Simulation summary

Calculations on Ta3TeI4Br3 (space group P3m1) with HSE06+D3 yield an E_f of -0.71 eV/atom. With r2SCAN, we obtain for SnNi₂Hf₂ (space group P4₂/mnm) an E_f of -0.58 eV/atom. Calculations on the (150) face of GaTi₃C (space group Cmcm) with r2SCAN yield a specific surface energy of 2.22 J/m². With r²SCAN+rVV10, we obtain for TaZrSe₄ (space group P2/m) an E_f of -1.21 eV/atom. With r2SCAN, we obtain for Cu₃Pd₄Si (space group I4/mmm) an atomic volume of 13.2 Å³ per atom. With the study of adsorption in HSE06+D4 (starting from r²SCAN+rVV10's structures), we obtain for the (010) face of Tl₂SiS₃ (space group P-1) a CO adsorption energy (HSE06+D4) of -0.20 eV. Calculations on the (110) face of trilead tetraoxide (space group P4₂/mbc) with r2SCAN yield a valence band maximum below the vacuum level of 5.22 eV. With r2SCAN, we obtain for the (001) surface of ZrTa2B4 (space group Immm) (slab: large) a r2SCAN-calculated fluorine adsorption energy ΔE_F of -2.577 eV. With r2SCAN, we obtain for a neutral zinc monovacancy in ordered Mg₀.₅Hg₀.₂₅Zn₀.₂₅S (space group I-42m) a vacancy-induced Δμ_tot of 0.00 μ_B. With r2SCAN, we obtain for the (0001) face of alpha-aluminum(III) oxide (space group R-3c) an adsorption energy E_ads of NH₃ on a surface metal or metalloid cation of -1.65 eV. Calculations on the (01-12) face of 1:2 ordered perovskite barium calcium niobate with r2SCAN yield a valence band maximum below the vacuum level of 5.55 eV. With PBEsol, we obtain for gallium monotelluride (space group I4/mmm) an E_f of -0.19 eV/atom. In experiments on GaTe (C2/m), the formation enthalpy is -78.8 kJ/mol (298 K, calorimetry). With the study of doping limits (r²SCAN, against HSE06's band edges), we obtain for Ca4As2S (space group I-42d) an n-type pinning energy below the CBM of 1.419 eV and a p-type doping limit relative to the valence band maximum of 0.15 eV. Calculations on the (001) face of La₂BaTe₄ (space group Pnma) with r2SCAN yield a valence band maximum below the vacuum level of 5.54 eV. Calculations on Ta₂HfSi₆ (space group C222) with r2SCAN yield a mean formation energy of a set of vacancies of 2.61 eV. Calculations on the (10-17) surface of Hf5N4 (space group R-3m) with r2SCAN yield a work function φ of 2.74 eV. Calculations on Mg₅SrGe₂ (space group Immm) with LDA yield an E_f of -0.32 eV/atom. Calculations on MnFeGa2 (space group Pmmm) with r2SCAN yield a maximum on-site magnetic moment of 3.36 μ_B, a μ_0M_s of 0.00 T, an absolute spin polarisation at the Fermi level of 0.00 % and a magnetic energy difference ΔE = E_other − EFM (lowest-energy other order) of -73 meV per magnetic atom. Calculations on the (100) face of rock salt lanthanum monoantimonide with r²SCAN+rVV10 yield a work function φ of 3.92 eV. With r²SCAN+rVV10, we obtain for the (11-20) face of CaAs (space group P-62m) a specific surface energy of 0.87 J/m². With r²SCAN+rVV10, we obtain for the (4-3-11) surface of PKU-5 (Al4B6O15) a specific surface energy of 1.47 J/m². With r²SCAN+rVV10, we obtain for the (13-1) surface of BaBiO2(NO3) (space group Cm) a specific surface energy of 0.51 J/m². With LDA, we obtain for FeB-type HfB (space group Pnma) an atomic volume of 12.4 Å³ per atom. With RPBE, we obtain for the (110) face of Co₄Fe₃ (space group I4/mmm) a RPBE E_ads(CO, molecular) of -1.27 eV. Calculations on Al₂₄InSc₇N₃₂ (space group Cmm2) with r²SCANh yield a magnetic moment of 0.00 Bohr magnetons per atom. With r²SCAN+U, at the ground state's structure, we obtain for YNaRb₂Cl₆ (space group Fm-3m) an estimated EC − E_5d(Ce³⁺) of 1.26 eV. Calculations on CuBaAs₂O₇ (space group P2₁/c) with r2SCAN yield an atomic volume of 14.6 Å³ per atom. With the study of a defect in DD-RSH-CAM (with r²SCAN+rVV10's lattice and size correction), we obtain for a gallium atom occupying a selenium lattice site in ε-indium(II) selenide (space group P-6m2) a donor ionisation energy EC − ED calculated with DD-RSH-CAM of 0.51 eV, a DD-RSH-CAM acceptor ionisation energy of the defect, measured from the valence band edge of 1.03 eV and a deepest defect level from the nearest band edge (DD-RSH-CAM) of 0.51 eV. Calculations on platinum disulphide (space group R-3m) with HSE06+D3 yield a magnetic moment of 0.00 Bohr magnetons per atom. With r2SCAN, we obtain for stannous chlorophosphate (space group Ama2) an E_f of -1.85 eV/atom. Calculations on HfGeSe (space group P4/nmm) with RPA on RPBE's orbitals, for r²SCAN's lowest face yield a surface energy in the random phase approximation of 0.54 J/m². Calculations on Ta2Si (space group Pnma) with r2SCAN yield a calculated band gap Eg of 0.00 eV. As measured, Ta2Si (I4/mcm) has a band gap of 0 eV (metallic, no gap).